DFT results

According to r2SCAN, the (011) surface of Zr4BC (space group Imma) has a surface energy σ of 2.05 J m⁻².
At the r²SCAN+rVV10 level, the (101) Zn2BeS3 surface (space group Cc) shows a surface energy σ of 0.73 J m⁻².
According to r2SCAN, the (111) surface of Ge7Si (space group P-43m) (remark: may be polar) has a surface energy σ of 1.33 J m⁻².
According to r2SCAN, the (001) Pt2Zn surface (space group P2/m) has a surface energy σ of 1.51 J m⁻².
At the r²SCAN+rVV10 level, the (3-1-21) Y6WO12 surface (space group R-3) shows a surface energy σ of 1.22 J m⁻².
At the r2SCAN level, the (131) ordered Na1.5Li0.5SnO3 surface (space group C2/m) shows a surface energy σ of 0.84 J m⁻².
According to r2SCAN, the (11-23) Ti2Mo4CoAl surface (space group R-3m) has a surface energy σ of 2.71 J m⁻².
At the r²SCAN+rVV10 level, the (11-20) surface of ScZnAsS (space group R3m) shows a surface energy σ of 0.91 J m⁻².